Calculations on VRh6Zn (space group P4/mmm) with r2SCAN yield a real part of the dielectric function at 633 nm of -22 and an absorptive part ε_2 of the complex permittivity for 633 nm light of 52.
Calculations on WCoRu2 (space group P4/mmm, #123) with r2SCAN yield a real part of the dielectric function at 633 nm of -4.6 and an absorptive part ε_2 of the complex permittivity for 633 nm light of 51.
Calculations on NbAu8 (space group I4/mmm, #139) with r2SCAN yield a real part of the dielectric function at 633 nm of -10 and an absorptive part ε_2 of the complex permittivity for 633 nm light of 16.
Calculations on AcZrAsO2 (space group Cmcm, #63) with r2SCAN yield a real part of the dielectric function at 633 nm of 6.4 and an absorptive part ε_2 of the complex permittivity for 633 nm light of 3.8.
Calculations on Sr2Pd4AgBi3 (space group P-4m2, #115) with r2SCAN+rVV10 yield a real part of the dielectric function at 633 nm of -3.4 and an absorptive part ε_2 of the complex permittivity for 633 nm light of 13.
Calculations on Ba3Pt7Al2 (space group R-3m, #166) with r2SCAN yield a real part of the dielectric function at 633 nm of -2.7 and an absorptive part ε_2 of the complex permittivity for 633 nm light of 19.
With r2SCAN, we obtain for Th2Hg3Sn3 (space group Pmmm) a real part of the dielectric function at 633 nm of -11 and an absorptive part ε_2 of the complex permittivity for 633 nm light of 18.
With r2SCAN, we obtain for La2Ir4ZnSn3 (space group P-4m2) a real part of the dielectric function at 633 nm of 0.74 and an absorptive part ε_2 of the complex permittivity for 633 nm light of 21.
With r2SCAN, we obtain for HfCo4Al (space group F-43m, #216) a real part of the dielectric function at 633 nm of -5.4 and an absorptive part ε_2 of the complex permittivity for 633 nm light of 22.
With r2SCAN, we obtain for La3Ag4Al4 (space group Immm, #71) a real part of the dielectric function at 633 nm of -2.6 and an absorptive part ε_2 of the complex permittivity for 633 nm light of 11.
Calculations on Sr2Pt4SnAs3 (space group P-4m2, #115) with r2SCAN yield a real part of the dielectric function at 633 nm of -3.7 and an absorptive part ε_2 of the complex permittivity for 633 nm light of 11.
With r2SCAN, we obtain for Ca2Rh3As (space group R-3m, #166) a real part of the dielectric function at 633 nm of -9.1 and an absorptive part ε_2 of the complex permittivity for 633 nm light of 21.
Calculations on Rh3Pt3Zn2 (space group Pmmm, #47) with r2SCAN yield a real part of the dielectric function at 633 nm of -24 and an absorptive part ε_2 of the complex permittivity for 633 nm light of 23.
Calculations on SrInBi (space group Pnma, #62) with r2SCAN+rVV10 yield a real part of the dielectric function at 633 nm of 12 and an absorptive part ε_2 of the complex permittivity for 633 nm light of 17.
With r2SCAN, we obtain for MgSn2 (space group R-3m, #166) a real part of the dielectric function at 633 nm of 2.8 and an absorptive part ε_2 of the complex permittivity for 633 nm light of 48.
Calculations on CaMgZn2Al (space group I-4m2, #119) with r2SCAN yield a real part of the dielectric function at 633 nm of -7.3 and an absorptive part ε_2 of the complex permittivity for 633 nm light of 22.
Calculations on La2Pd6Ga (space group R-3m, #166) with r2SCAN yield a real part of the dielectric function at 633 nm of 8.0 and an absorptive part ε_2 of the complex permittivity for 633 nm light of 18.
With r2SCAN, we obtain for Mg7Al10 (space group R-3m, #166) a real part of the dielectric function at 633 nm of -34 and an absorptive part ε_2 of the complex permittivity for 633 nm light of 29.
Calculations on Au6InSn (space group P4/mmm, #123) with r2SCAN yield a real part of the dielectric function at 633 nm of -17 and an absorptive part ε_2 of the complex permittivity for 633 nm light of 10.
With r2SCAN, we obtain for CaPdZn3 (space group Cmcm, #63) a real part of the dielectric function at 633 nm of -18 and an absorptive part ε_2 of the complex permittivity for 633 nm light of 12.
Calculations on plutonium monosilicide (space group Pnma, #62) with r2SCAN yield a real part of the dielectric function at 633 nm of 8.5 and an absorptive part ε_2 of the complex permittivity for 633 nm light of 15.
Calculations on Au3GaAl (space group Pmmn) with r2SCAN yield a real part of the dielectric function at 633 nm of -16 and an absorptive part ε_2 of the complex permittivity for 633 nm light of 25.
With r2SCAN, we obtain for Rh4Pt5Cu (space group P4/mmm, #123) a real part of the dielectric function at 633 nm of -25 and an absorptive part ε_2 of the complex permittivity for 633 nm light of 26.
Calculations on NbV2Ru (space group P4/mmm, #123) with r2SCAN yield a real part of the dielectric function at 633 nm of -12 and an absorptive part ε_2 of the complex permittivity for 633 nm light of 34.
Calculations on Ca2Ni2Si (space group C2/c, #15) with r2SCAN yield a real part of the dielectric function at 633 nm of -3.6 and an absorptive part ε_2 of the complex permittivity for 633 nm light of 16.
Calculations on Y2Ni3ZnSn4 (space group P-4m2, #115) with r2SCAN yield a real part of the dielectric function at 633 nm of 2.6 and an absorptive part ε_2 of the complex permittivity for 633 nm light of 17.
With r2SCAN, we obtain for Ag3ZnGa7 (space group C2/m, #12) a real part of the dielectric function at 633 nm of -26 and an absorptive part ε_2 of the complex permittivity for 633 nm light of 28.
With r2SCAN, we obtain for Sr5Pt2Ag (space group I4/mcm, #140) a real part of the dielectric function at 633 nm of -5.3 and an absorptive part ε_2 of the complex permittivity for 633 nm light of 11.
With r2SCAN, we obtain for Sc4RhIn12 (space group Im-3m, #229) a real part of the dielectric function at 633 nm of -2.3 and an absorptive part ε_2 of the complex permittivity for 633 nm light of 23.
Calculations on BaIn4Ge2 (space group P42/mnm, #136) with r2SCAN yield a real part of the dielectric function at 633 nm of -22 and an absorptive part ε_2 of the complex permittivity for 633 nm light of 27.
With r2SCAN, we obtain for PtIn7GeO8 (space group F-43m, #216) a real part of the dielectric function at 633 nm of 12 and an absorptive part ε_2 of the complex permittivity for 633 nm light of 4.4.
Calculations on Pd2Pt3Cu2 (space group C2/m, #12) with r2SCAN yield a real part of the dielectric function at 633 nm of -14 and an absorptive part ε_2 of the complex permittivity for 633 nm light of 22.